Relaxed structures from a DFT study of B on Si's site next to Ge on Si's site in SiO2 (P3221)

They can include metastable forms and reference structures, such as a clean host or a free molecule. Learned potentials proposed many of the starting structures, and made any amorphous part.

A periodic cell (BGeO96Si46, charge -3), relaxed in HSE06:
144
Lattice="-12.2981 4.2602 0 -2.4596 -12.7805 0 7.3788 4.2602 10.8321" pbc="T T T"
Si -6.053 -10.587 0
Si -8.489 -6.241 0.009
O -7.011 -5.974 0.6
O -9.539 -1.723 0.644
O -12.112 2.551 0.613
O -4.612 -10.398 0.653
O -2.139 -5.946 0.664
O -4.621 -1.785 0.653
O -7.057 2.366 0.651
B -13.248 -7.45 0.763
O -12.072 -6.584 0.849
O -2.206 -2.579 1.148
O -11.992 -2.48 1.136
O -9.605 1.793 1.07
O -2.114 -10.966 1.184
O -9.436 -6.698 1.207
O -4.564 -6.646 1.24
O -7.087 -2.417 1.159
O -4.592 1.668 1.16
O -10.602 4.16 1.691
Si -3.536 -10.811 1.796
Si -6.048 -6.461 1.799
Si -1.137 -6.462 1.808
Si -3.624 -2.277 1.818
Si -8.537 -2.178 1.818
Si -6.032 1.952 1.813
Si -10.99 2.334 1.801
Si -10.903 -6.641 1.914
O 0.663 -3.473 2.265
O -6.58 -7.848 2.417
O -1.672 -7.83 2.461
O -8.998 -3.561 2.484
O -4.184 -3.615 2.511
O -6.523 0.599 2.525
O -1.62 0.625 2.54
O -10.917 -5.293 2.837
O -3.576 -9.611 2.902
O -11.016 -7.912 2.877
O -3.519 -1.134 2.945
O -5.932 3.125 2.914
O -6.079 -5.351 2.977
O -1.009 -5.36 2.971
O -8.492 -1.04 2.952
O 1.561 -1.545 3.391
Si -9.969 4.19 3.444
Si -0.067 -4.145 3.501
Si -7.484 -8.509 3.577
Si -2.611 -8.517 3.568
Si -9.988 -4.229 3.574
Si -2.593 -0.014 3.64
Si -5.135 -4.236 3.652
Si -7.547 0.065 3.654
O 1.362 1.136 4.042
O -10.908 -3.091 4.241
O -8.392 -7.392 4.281
O -3.529 -7.385 4.271
O -1.067 -3.151 4.31
O -6.055 -3.1 4.309
O -3.561 1.107 4.271
O -8.409 1.261 4.25
O 0.927 -4.797 4.621
O -1.696 -9.183 4.719
O -9.081 -4.91 4.724
O -4.053 3.64 4.695
O -4.218 -4.904 4.795
O -1.743 -0.679 4.841
O -6.681 -0.626 4.817
O -9.167 3.753 4.905
Si 1.331 -6.173 5.347
Si 1.294 2.167 5.254
Si -8.553 -6.261 5.413
Si -3.671 -6.279 5.426
Si -3.636 2.256 5.402
Si -8.603 2.367 5.429
Si -1.23 -2.069 5.485
Si -6.159 -1.985 5.485
O 2.719 2.425 5.965
O -7.126 -5.972 6.104
O -2.257 -5.966 6.12
O -9.548 -1.749 6.068
O -4.693 -1.718 6.088
O -2.178 2.47 6.055
O -7.15 2.585 6.11
O 0.154 -1.799 6.246
O 0.283 1.645 6.414
O 0.241 -6.617 6.459
O 2.691 -2.53 6.532
O -4.678 1.835 6.533
O -4.691 -6.816 6.551
O -2.312 -2.607 6.572
O -7.142 -2.527 6.624
O -7.117 6.023 6.555
Si -1.113 1.948 7.142
Si -6.124 -6.535 7.24
Si -1.169 -6.456 7.199
Si -6.158 1.938 7.216
Si 3.701 1.975 7.154
Si 1.298 -2.293 7.267
Si -8.594 -2.242 7.297
Si -3.728 -2.245 7.267
O -6.62 0.527 7.733
O 3.162 -7.96 7.797
O -1.631 -7.862 7.833
O -4.223 4.849 7.814
O 0.83 -3.684 7.931
O -1.634 0.605 7.852
O 3.214 0.621 7.87
O -4.404 -3.502 7.985
O -0.949 3.069 8.286
O 3.71 3.134 8.28
O -5.99 -5.481 8.433
O -1.073 -5.387 8.398
O 1.406 -1.176 8.431
O -3.521 -1.099 8.373
O -6.026 3.036 8.417
O 3.732 -5.485 8.494
Si 2.229 -8.557 8.961
Si -2.573 0.011 9.02
Si -5.115 4.21 9.003
Si -0.077 4.228 8.974
Si -0.12 -4.281 9.078
Si 2.326 -0.019 9.053
Si -5.114 -4.334 9.188
Ge -7.245 -0.211 9.361
O 1.323 -7.4 9.626
O -1.045 -3.121 9.701
O 3.808 -3.071 9.692
O 1.351 1.104 9.689
O -3.482 1.161 9.671
O -6.049 5.343 9.656
O -1.068 5.253 9.692
O -3.884 -5.007 9.991
O 5.538 3.533 10.135
O -4.114 3.641 10.133
O 0.886 3.623 10.114
O -6.054 -3.567 10.194
O -1.635 -0.616 10.168
O 3.265 -0.554 10.239
O 0.759 -4.93 10.259
Si 3.793 -1.981 10.824
Si 1.318 2.249 10.819
Si 6.163 2.209 10.812
Si -3.608 2.286 10.82
Si -1.134 6.431 10.808

A periodic cell (BGeO96Si46, charge -2, net moment 1 μB), relaxed in HSE06:
144
Lattice="-12.2981 4.2602 0 -2.4596 -12.7805 0 7.3788 4.2602 10.8321" pbc="T T T"
Si -6.009 -10.588 0.004
Si -6.077 -2.003 0.017
Si -8.558 2.301 0.004
B -13.577 -6.414 0.181
O -12.184 -6.126 0.6
O -9.549 -1.731 0.626
O -12.006 2.396 0.6
O -7.094 2.541 0.639
O -4.58 -10.467 0.691
O -7.137 -5.981 0.665
O -2.179 -5.987 0.726
O -4.643 -1.735 0.693
O -4.645 -6.759 1.109
O -9.643 -6.723 1.098
O -4.639 1.73 1.113
O -2.012 -11.388 1.249
O -7.103 -2.496 1.159
O -2.177 -2.492 1.162
O -11.997 -2.44 1.188
O -9.536 1.762 1.173
Si -11.139 -6.503 1.71
Si -3.439 -10.9 1.767
Si -6.082 -6.513 1.76
Si -1.154 -6.485 1.849
Si -8.56 -2.236 1.796
Si -3.617 -2.247 1.83
Si -11.003 2 1.792
Si -6.075 2.008 1.772
O -6.622 -7.895 2.38
O -9.083 -3.615 2.43
O -6.626 0.638 2.412
O -11.506 -7.88 2.48
O -4.136 -3.632 2.461
O -11.483 0.632 2.492
O -1.596 0.574 2.536
O -1.62 -7.829 2.572
O -3.42 -9.708 2.889
O -10.998 -5.355 2.867
O -5.989 -5.423 2.948
O -8.493 -1.107 2.944
O 1.325 -1.119 2.922
O -5.972 3.107 2.95
O -1.074 -5.348 2.995
O -3.52 -1.144 2.996
Si -2.591 -8.553 3.619
Si -7.501 -8.519 3.573
Si -10.041 -4.273 3.555
Si -5.06 -4.29 3.607
Si -0.123 -4.239 3.65
Si -7.524 0.007 3.596
Si -2.575 -0.007 3.648
Si -10.038 4.28 3.571
O -10.93 -3.117 4.242
O -3.582 -7.47 4.313
O -8.422 -7.395 4.256
O -6.008 -3.18 4.268
O -1.056 -3.105 4.305
O -8.417 1.144 4.292
O -3.524 1.143 4.255
O 1.32 1.127 4.269
O -9.11 -4.929 4.699
O -4.11 -4.935 4.738
O -6.555 -0.677 4.674
O -9.132 3.632 4.73
O -4.039 3.672 4.683
O -1.681 -9.153 4.815
O 0.803 -4.882 4.8
O -1.721 -0.642 4.867
Si -8.546 -6.262 5.395
Si -3.643 -6.309 5.434
Si 1.322 -6.277 5.421
Si -6.089 -2.03 5.404
Si 1.294 2.239 5.429
Si -8.517 2.313 5.407
Si -3.584 2.295 5.379
Si -1.18 -2.02 5.493
O -4.625 -1.802 6.031
O -2.126 2.523 6.032
O -7.064 2.731 5.961
O -2.192 -6.059 6.093
O -7.114 -5.962 6.069
O -9.537 -1.788 6.074
O 2.76 2.461 6.05
O 0.264 -1.768 6.152
O 0.285 -6.788 6.55
O -7.1 -2.526 6.542
O -4.616 1.881 6.523
O -4.674 -6.71 6.607
O -2.202 -2.564 6.618
O 2.769 -2.438 6.563
O 0.31 1.764 6.619
O -7.085 6.009 6.555
Si -6.131 2.018 7.101
Si -1.146 -6.526 7.228
Si -3.667 -2.266 7.241
Si -1.157 2.033 7.221
Si 3.764 1.973 7.213
Si -6.126 -6.436 7.261
Si -8.528 -2.27 7.262
Si 1.338 -2.257 7.258
O -6.773 0.623 7.425
O -9.075 -3.715 7.786
O -1.654 -7.896 7.902
O 0.844 -3.647 7.899
O 3.248 0.598 7.864
O -1.697 0.674 7.875
O -4.198 4.949 7.873
O -4.228 -3.58 7.957
O -3.565 -1.08 8.32
O -6.008 3.07 8.346
O -1.026 -5.403 8.376
O -6.069 -5.323 8.419
O 1.391 -1.145 8.425
O 3.824 3.084 8.377
O -1.099 3.165 8.371
O 3.824 -5.513 8.463
Si 2.329 -8.552 8.988
Si -2.631 0.014 9.012
Si -5.115 4.23 8.993
Si -0.154 4.28 9.044
Si -0.076 -4.289 9.055
Si -5.2 -4.141 9.144
Si 2.348 -0.017 9.057
Ge -7.174 -0.183 9.17
O 1.388 -7.428 9.651
O -1.03 -3.171 9.712
O 3.951 -3.123 9.659
O -3.551 1.132 9.704
O 1.418 1.138 9.697
O -6.082 5.326 9.675
O -1.076 5.427 9.686
O -6.114 -3.038 9.803
O -1.668 -0.648 10.116
O -4.146 3.636 10.144
O 5.711 3.587 10.144
O -4.203 -4.863 10.214
O 0.858 -4.933 10.198
O 3.283 -0.624 10.207
O 0.764 3.626 10.196
O 5.353 -5.217 10.799
Si -1.194 -2.013 10.825
Si 3.806 -2.05 10.801
Si 6.203 2.212 10.809
Si -3.635 2.275 10.831

A periodic cell (BGeO96Si46, net moment 1 μB), relaxed in HSE06:
144
Lattice="-12.2981 4.2602 0 -2.4596 -12.7805 0 7.3788 4.2602 10.8321" pbc="T T T"
Si -3.594 -6.32 0.026
Si -11.013 -2.002 0.002
Si -8.538 2.257 0.002
Si -1.188 -1.982 0.052
O -4.599 -10.222 0.52
O -12.012 -5.981 0.501
O -7.099 -6.032 0.647
O -2.171 -5.998 0.705
O -9.563 -1.752 0.654
O -4.64 -1.749 0.666
O -12.028 2.524 0.686
O -7.083 2.485 0.652
O -9.581 -6.75 1.105
O -7.101 -2.507 1.136
O -4.601 1.807 1.144
O -4.638 -6.774 1.167
O -12.016 -2.522 1.156
O -2.191 -2.464 1.219
O -9.556 1.769 1.151
O -2.025 -11.241 1.31
Si -11.058 -6.48 1.696
Ge -3.671 -10.84 1.83
Si -6.095 -6.541 1.802
Si -1.156 -6.531 1.834
Si -8.544 -2.252 1.799
Si -3.667 -2.292 1.831
Si -10.998 2.013 1.819
Si -6.062 2 1.8
O -6.61 -7.93 2.429
O -11.567 -7.843 2.387
O -4.182 -3.712 2.388
O -1.889 0.462 2.381
O -6.547 0.605 2.442
O -1.713 -7.9 2.478
O -9.055 -3.628 2.452
O 0.789 -3.634 2.456
O -10.981 -5.347 2.852
O -6.036 -5.444 2.984
O -1.045 -5.427 3.002
O -8.445 -1.128 2.951
O 1.392 -1.137 2.983
O -6.009 3.105 2.973
O -3.567 -9.674 3.089
O -3.669 -1.258 3.075
Si -7.523 -8.54 3.609
Si -10.024 -4.268 3.57
Si -5.09 -4.293 3.59
Si -0.121 -4.268 3.625
Si -2.728 -0.083 3.645
Si -7.496 -0.003 3.6
Si -9.969 4.287 3.583
Si -2.607 -8.512 3.67
O -6.001 -3.131 4.225
O -8.418 1.151 4.236
O -8.437 -7.401 4.276
O -3.562 -7.398 4.325
O -10.925 -3.121 4.255
O -1.073 -3.138 4.263
O -3.611 1.092 4.292
O 1.396 1.145 4.272
O -9.118 -4.933 4.727
O -4.139 -4.882 4.749
O -8.989 3.662 4.708
O -1.638 -9.127 4.801
O 0.829 -4.874 4.779
O -6.582 -0.639 4.768
O -1.711 -0.64 4.762
O -4.115 3.616 4.752
Si -8.544 -6.267 5.414
Si 1.317 -6.268 5.422
Si -3.638 -6.242 5.447
Si -6.065 -2.027 5.398
Si -1.151 -2.004 5.404
Si -3.621 2.244 5.424
Si -8.507 2.28 5.384
Si 1.325 2.261 5.433
O 0.304 -1.729 6.026
O -2.148 2.472 6.028
O -7.108 -5.965 6.08
O -2.176 -6.003 6.068
O -9.536 -1.784 6.094
O -4.615 -1.791 6.057
O -7.068 2.494 6.072
O 2.776 2.496 6.08
O -7.073 -2.545 6.544
O 2.758 -2.464 6.526
O 0.287 -6.754 6.564
O -4.652 -6.68 6.622
O -2.136 -2.494 6.58
O -4.606 1.798 6.616
O 0.311 1.766 6.584
O -7.07 6.006 6.585
Si -1.163 -6.507 7.214
Si -8.505 -2.286 7.23
Si -3.593 -2.26 7.214
Si 1.306 -2.243 7.179
Si -6.07 2.023 7.248
Si -1.153 2.005 7.207
Si 3.779 1.987 7.236
Si -6.109 -6.423 7.264
O 0.781 -3.627 7.814
O -1.681 -7.883 7.864
O -9.038 -3.658 7.884
O -4.065 -3.651 7.866
O -6.552 0.639 7.908
O -1.672 0.632 7.859
O 3.259 0.604 7.868
O -4.161 4.986 7.934
O -1.091 -5.381 8.363
O 3.929 -5.438 8.389
O -6.037 -5.275 8.401
O -3.539 -1.127 8.365
O 1.371 -1.143 8.354
O -1.101 3.14 8.351
O 3.854 3.098 8.402
O -6.013 3.17 8.379
Si 2.31 -8.523 9.037
Si -5.026 -4.193 9.044
Si -0.153 -4.232 8.982
Si -2.607 0.015 9.017
Si 2.331 -0.038 9.019
Si -0.154 4.26 9.014
Si -7.411 -0.08 9.073
Si -5.09 4.299 9.059
O 1.349 -7.381 9.644
O -1.078 -3.089 9.63
O -5.847 -2.949 9.657
O 1.416 1.097 9.697
O -3.545 1.15 9.665
O -6.042 5.406 9.738
O -1.082 5.392 9.682
O 3.943 -3.253 9.792
O 0.777 -4.859 10.139
O 3.27 -0.72 10.133
O 0.784 3.606 10.15
O -4.128 -4.881 10.191
O -6.405 -0.716 10.167
O -1.667 -0.601 10.172
O -4.157 3.641 10.198
O 5.685 3.66 10.226
B -5.653 -1.83 10.427
Si 1.293 -6.237 10.78
Si -1.166 -1.991 10.809
Si 1.301 2.241 10.824

A periodic cell (BGeO96Si46, charge +1, net moment 2 μB), relaxed in HSE06:
144
Lattice="-12.2981 4.2602 0 -2.4596 -12.7805 0 7.3788 4.2602 10.8321" pbc="T T T"
Si -3.599 -6.284 0.009
Si -10.988 -1.955 0.001
Si -1.173 -1.992 0.014
Si -8.518 2.219 0.03
O -4.6 -10.259 0.453
O -12.072 -6.016 0.518
O -4.62 -1.752 0.63
O -12.008 2.517 0.65
O -7.133 -6.047 0.677
O -2.165 -5.997 0.678
O -9.54 -1.718 0.656
O -7.064 2.456 0.672
O -9.627 -6.795 1.041
O -1.949 -11.018 1.111
O -4.64 -6.749 1.148
O -12 -2.486 1.145
O -7.083 -2.507 1.132
O -2.168 -2.487 1.179
O -9.548 1.752 1.175
O -4.576 1.778 1.164
Ge -3.664 -10.81 1.765
Si -11.012 -6.537 1.772
Si -6.088 -6.529 1.809
Si -1.145 -6.498 1.815
Si -3.638 -2.271 1.796
Si -8.524 -2.241 1.793
Si -11.007 2.001 1.809
Si -6.038 1.982 1.823
O -11.568 -7.876 2.417
O -6.566 -7.926 2.449
O -4.17 -3.662 2.401
O -9.062 -3.622 2.431
O -1.65 0.452 2.403
O -1.668 -7.886 2.457
O 0.761 -3.626 2.458
O -6.526 0.597 2.476
O -10.995 -5.324 2.81
O -3.505 -9.651 3.005
O -6.026 -5.415 2.972
O -1.07 -5.408 2.994
O -3.591 -1.178 2.987
O -8.429 -1.139 2.963
O 1.371 -1.133 2.966
O -5.981 3.111 2.973
Si -7.498 -8.535 3.616
Si -2.573 -8.485 3.645
Si -5.081 -4.264 3.585
Si -0.147 -4.257 3.632
Si -10.024 -4.236 3.56
Si -2.63 -0.055 3.612
Si -7.495 -0.007 3.618
Si -9.99 4.25 3.622
O -8.423 -7.383 4.249
O -10.95 -3.114 4.235
O -6.004 -3.119 4.237
O -8.431 1.148 4.234
O -3.501 1.165 4.19
O -3.555 -7.397 4.299
O -1.1 -3.138 4.287
O 1.387 1.144 4.259
O -9.148 -4.943 4.706
O -4.123 -4.869 4.732
O -9.005 3.64 4.739
O -1.628 -9.127 4.775
O 0.81 -4.87 4.775
O -6.599 -0.63 4.805
O -1.717 -0.645 4.794
O -4.116 3.63 4.782
Si -8.545 -6.264 5.403
Si 1.303 -6.263 5.412
Si -3.63 -6.232 5.421
Si -6.075 -2.022 5.415
Si -1.175 -2.017 5.44
Si -8.514 2.249 5.407
Si -3.598 2.239 5.4
Si 1.328 2.266 5.424
O -2.167 -6.011 6.043
O -2.143 2.476 6.039
O 2.791 2.492 6.046
O -7.119 -5.934 6.081
O -9.535 -1.795 6.057
O -4.622 -1.779 6.065
O 0.282 -1.747 6.058
O -7.077 2.441 6.102
O 2.744 -2.493 6.537
O -4.605 1.714 6.544
O 0.29 -6.754 6.565
O -4.649 -6.641 6.604
O -7.073 -2.547 6.571
O -2.17 -2.506 6.614
O 0.322 1.781 6.58
O -7.069 5.986 6.562
Si -1.167 -6.513 7.202
Si -6.107 -6.41 7.248
Si -8.524 -2.28 7.214
Si 1.298 -2.264 7.198
Si -3.62 -2.213 7.245
Si -6.036 1.975 7.243
Si -1.14 2.011 7.211
Si 3.778 1.97 7.211
O 0.785 -3.657 7.822
O 3.236 0.591 7.832
O -1.687 -7.888 7.852
O 3.246 -7.907 7.882
O -1.639 0.633 7.869
O -4.134 4.988 7.903
O -4.16 -3.545 7.974
O -6.499 0.609 7.971
O -1.119 -5.384 8.352
O 3.894 -5.415 8.363
O -6.044 -5.279 8.421
O 1.372 -1.168 8.377
O -3.553 -1.066 8.371
O -5.939 3.141 8.352
O -1.098 3.14 8.358
O 3.859 3.075 8.382
Si 2.297 -8.539 9.021
Si -0.169 -4.249 8.974
Si 2.322 -0.032 9.006
Si -2.597 0.05 9.021
Si -5.061 4.302 9.031
Si -0.147 4.258 9.013
Si -5.038 -4.238 9.113
Si -7.459 -0.068 9.075
O 1.313 -7.414 9.628
O -1.08 -3.083 9.608
O 1.402 1.105 9.672
O -3.522 1.195 9.665
O -6.03 5.412 9.684
O -1.077 5.386 9.686
O 3.912 -3.211 9.759
O -5.911 -3.083 9.931
O 0.736 -4.886 10.147
O 3.277 -0.675 10.132
O -4.103 -4.903 10.226
O -6.566 -0.784 10.238
O -1.688 -0.596 10.191
O 0.795 3.616 10.151
O -4.131 3.687 10.198
O 5.69 3.661 10.21
Si 1.262 -6.27 10.758
Si -1.166 -1.992 10.783
B -6.06 -1.947 10.755
Si 1.311 2.243 10.81

A periodic cell (BGeO96Si46, net moment 1 μB), relaxed in HSE06:
144
Lattice="-12.2981 4.2602 0 -2.4596 -12.7805 0 7.3788 4.2602 10.8321" pbc="T T T"
Si -1.159 -1.999 0.011
Si -8.534 2.277 0.009
O -4.59 -10.226 0.511
O -9.544 -1.755 0.65
O -7.07 2.499 0.647
O -7.231 -6.074 0.745
O -2.205 -6.025 0.691
O -4.64 -1.745 0.654
O -12.006 2.492 0.669
O -12.36 -6.039 0.782
O -1.98 -11.229 0.966
O -9.801 -6.703 0.967
O -4.701 -6.77 1.104
O -12.016 -2.477 1.131
O -7.094 -2.535 1.136
O -2.179 -2.488 1.158
O -9.532 1.778 1.174
O -4.593 1.792 1.166
Ge -3.536 -10.81 1.737
Si -11.155 -6.518 1.797
Si -6.122 -6.544 1.815
Si -1.156 -6.504 1.81
Si -8.537 -2.271 1.797
Si -3.634 -2.263 1.802
Si -10.988 2.001 1.819
Si -6.06 2.005 1.805
O -4.154 -3.657 2.412
O -9.081 -3.642 2.444
O -1.656 0.484 2.385
O -6.566 0.619 2.448
O -11.526 -7.912 2.491
O -6.569 -7.937 2.484
O -1.645 -7.878 2.486
O -11.489 0.614 2.46
O -10.983 -5.379 2.92
O -3.46 -9.679 3.022
O -6.009 -5.42 2.965
O -1.074 -5.384 2.965
O -8.43 -1.154 2.954
O -3.567 -1.17 2.991
O 1.375 -1.156 2.998
O -6.01 3.119 2.971
Si -7.526 -8.538 3.632
Si -10.028 -4.266 3.591
Si -5.065 -4.276 3.588
Si -0.134 -4.256 3.617
Si -7.499 -0.015 3.604
Si -2.604 -0.03 3.594
Si -2.551 -8.506 3.652
Si -9.982 4.228 3.657
O -10.956 -3.126 4.245
O -5.989 -3.135 4.241
O -3.5 1.159 4.208
O -8.444 -7.375 4.257
O -3.535 -7.411 4.3
O -1.068 -3.112 4.252
O -8.441 1.116 4.255
O 1.387 1.121 4.294
O -9.108 -4.908 4.748
O -4.108 -4.889 4.73
O -1.602 -9.126 4.795
O 0.786 -4.886 4.781
O -6.567 -0.638 4.763
O -1.677 -0.62 4.772
O -9.025 3.603 4.795
O -4.165 3.615 4.806
Si -8.532 -6.254 5.414
Si -3.614 -6.252 5.423
Si 1.297 -6.274 5.414
Si -6.062 -2.025 5.408
Si -1.146 -1.996 5.413
Si -8.517 2.211 5.436
Si -3.606 2.234 5.41
Si 1.335 2.261 5.44
O -9.537 -1.796 6.038
O 0.31 -1.744 6.048
O -2.151 2.512 6.038
O -7.088 -5.963 6.064
O -2.153 -6.021 6.053
O -4.613 -1.788 6.066
O -7.073 2.401 6.115
O 2.795 2.484 6.071
O -7.081 -2.531 6.548
O 0.298 -6.761 6.584
O -4.631 -6.686 6.593
O -2.143 -2.492 6.575
O 2.748 -2.538 6.571
O -4.595 1.695 6.565
O 0.315 1.798 6.595
O -7.052 6.006 6.585
Si -1.16 -6.52 7.22
Si -6.083 -6.428 7.242
Si -8.527 -2.269 7.203
Si -3.597 -2.258 7.227
Si 1.299 -2.266 7.21
Si -1.154 2.033 7.209
Si 3.794 1.982 7.232
Si -6.032 1.943 7.263
O 0.753 -3.636 7.848
O -1.675 0.65 7.835
O -1.681 -7.896 7.871
O 3.243 -7.898 7.871
O -4.077 -3.639 7.889
O 3.263 0.6 7.858
O -4.129 4.969 7.889
O -6.488 0.584 7.991
O 3.852 -5.386 8.326
O -1.109 -5.397 8.374
O -6.016 -5.297 8.392
O -3.525 -1.121 8.369
O 1.38 -1.148 8.37
O -5.94 3.129 8.355
O -1.11 3.15 8.371
O 3.861 3.094 8.396
Si 2.318 -8.525 9.029
Si -0.178 -4.252 9.008
Si -2.6 0.032 8.997
Si 2.327 -0.019 9.015
Si -5.049 4.289 9.021
Si -0.161 4.271 9.029
Si -5.053 -4.181 9.061
Si -7.474 -0.09 9.091
O -1.109 -3.11 9.65
O 1.351 -7.403 9.665
O 3.889 -3.185 9.709
O -5.9 -2.968 9.658
O 1.404 1.125 9.669
O -3.536 1.159 9.661
O -6.011 5.396 9.688
O -1.081 5.416 9.683
O -1.638 -0.578 10.139
O -4.147 -4.863 10.214
O 0.752 -4.881 10.163
O 3.26 -0.664 10.155
O 0.764 3.618 10.177
O -4.109 3.666 10.176
O 5.718 3.65 10.195
O -6.667 -0.805 10.273
B -6.117 -2.035 10.686
Si 1.294 -6.255 10.796
Si -1.242 -1.989 10.797
Si 3.751 -2.041 10.827
Si 1.297 2.244 10.823
Si -3.614 2.279 10.82

A periodic cell (BGeO96Si46, charge -1), relaxed in HSE06:
144
Lattice="-12.2981 4.2602 0 -2.4596 -12.7805 0 7.3788 4.2602 10.8321" pbc="T T T"
Si -8.576 -6.261 0.003
Si -1.156 -1.997 0.007
Si -8.537 2.289 -0.001
O -4.589 -10.237 0.514
O -12.045 -6.068 0.489
O -7.111 -6.043 0.643
O -9.539 -1.749 0.64
O -4.63 -1.742 0.646
O -7.074 2.509 0.645
O -2.17 -6.004 0.683
O -12.003 2.486 0.66
O -1.889 -11.107 1.108
O -4.638 -6.773 1.138
O -7.087 -2.509 1.142
O -9.592 -6.725 1.152
O -11.998 -2.471 1.154
O -2.172 -2.493 1.158
O -9.531 1.77 1.161
O -4.601 1.782 1.151
Ge -3.45 -10.814 1.694
Si -11.108 -6.481 1.695
Si -6.087 -6.533 1.786
Si -1.148 -6.509 1.819
Si -8.537 -2.259 1.795
Si -3.625 -2.254 1.8
Si -10.981 2.017 1.814
Si -6.06 2.009 1.794
O -6.593 -7.908 2.449
O -9.062 -3.629 2.445
O -4.149 -3.648 2.41
O -1.651 0.504 2.383
O -6.574 0.624 2.437
O -11.517 -7.853 2.458
O -1.666 -7.867 2.495
O -11.486 0.634 2.467
O -6.008 -5.41 2.944
O -11.013 -5.334 2.857
O -8.446 -1.135 2.947
O -3.53 -9.662 3.005
O -1.061 -5.382 2.971
O -3.563 -1.159 2.981
O 1.401 -1.136 2.98
O -5.994 3.112 2.969
Si -7.515 -8.531 3.614
Si -2.596 -8.523 3.633
Si -10.042 -4.27 3.56
Si -5.069 -4.269 3.578
Si -0.128 -4.247 3.618
Si -7.508 -0.001 3.595
Si -2.595 -0.01 3.574
Si -9.958 4.275 3.609
O -10.926 -3.109 4.249
O -5.999 -3.127 4.221
O -8.444 1.133 4.245
O -3.515 1.152 4.207
O -8.438 -7.397 4.276
O -3.551 -7.405 4.3
O -1.073 -3.112 4.254
O 1.389 1.115 4.304
O -9.127 -4.93 4.717
O -4.123 -4.883 4.727
O -1.644 -9.135 4.786
O 0.797 -4.872 4.782
O -6.584 -0.634 4.754
O -1.7 -0.621 4.773
O -9.003 3.631 4.753
O -4.127 3.625 4.772
Si -8.546 -6.258 5.408
Si 1.307 -6.262 5.419
Si -3.63 -6.25 5.419
Si -6.079 -2.022 5.395
Si -1.18 -1.998 5.415
Si -8.531 2.24 5.416
Si -3.609 2.237 5.397
Si 1.317 2.262 5.431
O -7.11 -5.955 6.071
O -2.173 -6.01 6.057
O -9.548 -1.764 6.083
O -4.634 -1.784 6.053
O 0.265 -1.739 6.07
O -7.1 2.404 6.129
O -2.163 2.484 6.057
O 2.771 2.501 6.076
O -7.099 -2.543 6.524
O 2.714 -2.509 6.534
O -4.619 1.72 6.544
O 0.284 -6.754 6.566
O -4.651 -6.679 6.588
O -2.184 -2.518 6.561
O 0.308 1.79 6.598
O -7.074 6.011 6.577
Si -1.168 -6.51 7.212
Si -6.099 -6.42 7.249
Si -8.519 -2.264 7.228
Si -3.631 -2.257 7.227
Si 1.279 -2.257 7.207
Si -1.156 2.018 7.224
Si 3.774 1.992 7.228
Si -6.047 1.939 7.266
O -1.682 -7.889 7.862
O 3.234 -7.901 7.864
O -4.141 -3.613 7.909
O 0.752 -3.629 7.856
O -1.65 0.643 7.886
O 3.254 0.608 7.862
O -4.139 4.964 7.883
O -6.474 0.576 7.996
O -3.532 -1.095 8.333
O -1.108 -5.39 8.368
O 3.906 -5.406 8.366
O -6.035 -5.306 8.404
O 1.376 -1.143 8.368
O -5.951 3.128 8.357
O 3.849 3.101 8.394
O -1.109 3.156 8.366
Si 2.312 -8.522 9.029
Si -0.179 -4.25 9.018
Si -2.609 0.015 9.023
Si 2.331 -0.028 9.021
Si -5.055 4.285 9.021
Si -0.157 4.274 9.022
Si -5.115 -4.153 9.098
Si -7.408 -0.119 9.145
O 1.344 -7.4 9.658
O 3.927 -3.2 9.72
O -1.113 -3.116 9.669
O -6.012 -3.013 9.718
O 1.41 1.112 9.686
O -3.536 1.165 9.661
O -6.014 5.395 9.686
O -1.072 5.416 9.682
O 3.269 -0.686 10.148
O -4.152 -4.865 10.198
O 0.753 -4.886 10.163
O -1.675 -0.611 10.176
O 0.778 3.616 10.16
O 5.703 3.641 10.191
O -4.116 3.662 10.176
O -6.584 -0.778 10.324
Si 1.312 -6.255 10.801
Si 3.786 -2.053 10.829
B -6.02 -2.038 10.813
Si 1.305 2.249 10.822
Si -3.616 2.276 10.824
